First-principles data

gas-phase dissociative ionization e⁻ + Y(iPr-fmd)3 → Y(iPr-fmd)2 + iPr-fmd⁺ (rearranged) + 2 e⁻, iPr-fmd: N,N'-diisopropylformamidinato by B2GP-PLYP-D3(BJ)//ωB97X-D3(BJ) (remark: not checked against measurements) => 0 K thermochemical limit for the reaction 11.03 eV
OH/NH-terminated β-Si₃N₄(0001) with 6.0 OH nm⁻² and 6.0 NH nm⁻², Hf atom (in C11H24HfN3; bonded to 3 N and 5 C, and to O of the surface) of reacted HfCp(NMe2)3 (turned into C11H24HfN3 (with H from the slab, on O)), θ = 0.67 nm⁻² by r2SCAN ΔSCF on r2SCAN+rVV10 geometries (remark: its lab check passed, but had no case like this; the surface is metastable, as it has a lower form; its calibration, in a metal, may not carry over; other products may be lower; less sure for a transition metal in a compound) => Hf 4f7/2 binding energy (referenced to the vacuum level of the adsorbate-free surface, calibrated to one measured line) 21.14 eV